Calculated properties

When MoH2Cp2 adsorbed on Mo/Si-terminated tetragonal MoSi2(110) is calculated with rev-vdW-DF2, the longest Mo–H bond in the adsorbed species is 1.86 angstrom.